compound, theory, smallest bond length between C of the adsorbate and Ru of the surface [Å], smallest bond length between H of the adsorbate and Ru of the surface [Å], max. C-C bond length (adsorbate) [Å], "r_max(C–H), adsorbate-internal bonds [Å]"
CH2CH2CHC adsorbed on Ru(0001), rev-vdW-DF2, 2.00, 1.96, 1.54, 1.16